Calculated properties

According to rev-vdW-DF2, the reaction TiCp(NH)Cl3* → TiCp(NH)Cl2* + Cl* on N/Ti-terminated TiN(100) (remark: this method missed its lab check) has an activation energy from the adsorbed reactant of 0.50 eV.

At the rev-vdW-DF2 level, Mo(OH)Cl3(ads) → MoCl3(ads) + OH(ads) on Mo(110) (remark: this method missed its lab check; the path may rise further; only an estimate, as no saddle converged; further bonds break past the saddle; the top lies below the separated reactants or products) shows an activation energy from the adsorbed reactant of 0.24 eV.

At the rev-vdW-DF2 level, the reaction Al(CH3)2Cl2* → Al(CH3)2Cl* + Cl* on Al/Ir-terminated IrAl(110) (remark: this method missed its lab check) shows an activation energy from the adsorbed reactant of 0.21 eV.

At the optB88-vdW//rev-vdW-DF2 level, scission of surface-bound H2 to 2 surface-bound H atoms on the Ni/Si termination of NiSi(111) (remark: the same calculation in rev-vdW-DF2 missed its lab check) shows an activation energy from the adsorbed reactant of 0.25 eV and an apparent activation barrier, referenced to the gas-phase reactant of 0.17 eV.

At the RPBE//rev-vdW-DF2 level, the reaction Ta((CH3)3CN)(CH3NCH2)(N(CH3)2)2* → Ta((CH3)3CN)(N(CH3)2)2* + CH3NCH2* on N-terminated ε-TaN(10-11) shows an activation energy from the adsorbed reactant of 0.17 eV.

According to RPBE//rev-vdW-DF2, the reaction Al(Cp)* → Al* + (Cp)* on Al-terminated θ-CuAl2(001) precovered with 10.9 Al per nm² (periodic surface cell of 1.46 square nanometres) (remark: the surface itself rearranges) has an activation energy from the adsorbed reactant of 0.78 eV.

According to optB88-vdW//rev-vdW-DF2, H2O(a) → OH(a) + H(a) on the (110) face of CsCl-prototype RuSi terminated by both Ru and Si (remark: the same calculation in rev-vdW-DF2 missed its lab check) has an activation energy from the adsorbed reactant of 0.78 eV and an apparent activation barrier, referenced to the gas-phase reactant of 0.35 eV.

At the RPBE//rev-vdW-DF2 level, the reaction Ru(Me-amd)2(CO)2* → Ru(CH3NC(CH2)NCH3)(Me-amd)(CO)2* + H* on Ru(10-11) (Me-amd: N,N'-dimethylacetamidinate) shows an activation energy from the adsorbed reactant of 0.39 eV and an apparent activation barrier, referenced to the gas-phase reactant of -0.91 eV.

According to optB88-vdW//rev-vdW-DF2, CH3NH(a) → CH3N(a) + H(a) on the Si-terminated (10-12) face of TaSi2 (remark: the same calculation in rev-vdW-DF2 missed its lab check) has an activation energy from the adsorbed reactant of 1.21 eV.

At the optB88-vdW//rev-vdW-DF2 level, the reaction Al(CH3)(Cp)* → Al(CH3)* + (Cp)* on Al-terminated γ-TiAl(110) (remark: the same calculation in rev-vdW-DF2 missed its lab check) shows an activation energy from the adsorbed reactant of 0.28 eV.

According to rev-vdW-DF2, the dissociation step AlH(CH3CH(CH3)O)(ad) → AlH(ad) + CH3CH(CH3)O(ad) on the Al-terminated Al3Ti(110) slab (remark: this method missed its lab check; the saddle has no imaginary mode on a rigid slab) has an activation energy from the adsorbed reactant of 0.53 eV.

At the optB88-vdW//rev-vdW-DF2 level, the bond-breaking step that turns adsorbed CH3C(CH2)OH into adsorbed CH3C(CH)OH plus hydrogen adatom on Al/Co-terminated CoAl(110) (remark: the same calculation in rev-vdW-DF2 missed its lab check) shows an activation energy from the adsorbed reactant of 0.26 eV and an apparent activation barrier, referenced to the gas-phase reactant of -1.18 eV.

At the optB88-vdW//rev-vdW-DF2 level, CHCHCHCC* → CHCHCH* + C2* on Si-terminated CoSi2(111) with 16.1 preadsorbed Si atoms/nm² (periodic surface cell of 1.12 square nanometres) (remark: the same calculation in rev-vdW-DF2 missed its lab check on clean surfaces' barriers; the surface itself rearranges) shows an activation energy from the adsorbed reactant of 1.58 eV and a change in transition-state energy from the clean surface, with both energies relative to the gas of 1.00 eV.

According to RPBE//rev-vdW-DF2, the reaction SiH3SiH2SiH2* → SiH2SiH2* + SiH3* on Si/Ti-terminated C54-TiSi2(131) (axes a < b < c) (remark: a bond is so stretched that an adsorbate may be little more than its pieces; the path may not begin at the reactant's pose) has an activation energy from the adsorbed reactant of 0.53 eV.

At the RPBE//rev-vdW-DF2 level, the reaction Al(CH3CH(CH2)CH3)(dmap)* → Al(CH3CH(CH2)CH3)* + dmap* on Al/Ni-terminated NiAl(110) (dmap: 1-dimethylamino-2-propoxide) (remark: the saddle has no imaginary mode on a rigid slab; a much lower path may exist; DFT didn't follow the whole path) shows an activation energy from the adsorbed reactant of 1.47 eV.

According to rev-vdW-DF2, the reaction Ir(hfac)(CO)2* → Ir(CF3C(O)CC(CF3)O)(CO)2* + H* on Ir(211) (hfac: hexafluoroacetylacetonate) (remark: this method missed its lab check) has an activation energy from the adsorbed reactant of 1.58 eV and an apparent activation barrier, referenced to the gas-phase reactant of -2.62 eV.